{"compound": "baddeleyite-type hafnium(IV) oxide", "system": "nearest-neighbor Ba_Hf–H_i pair, net spin 1 μB at charge -2 and 0 μB at charge -3", "method": "HSE06 + one-dimensional multiphonon theory", "remark": "one charge is never the lowest (negative U); such values missed their lab check badly, and real capture can be far faster", "direct multiphonon electron capture cross-section at room temperature, charge state -2 [cm²]": 1.4e-20, "direct multiphonon electron capture cross-section at 150 K, charge state -2 [cm²]": 1.6e-22, "direct multiphonon electron capture cross-section at 450 K, charge state -2 [cm²]": 1.5e-19, "electron trapping coefficient at room temperature via direct multiphonon emission, trap charge state -2 prior to capture [cm³/s]": 1.3e-13, "activation energy of the electron capture cross-section near 300 K, charge state -2 [eV]": 0.16}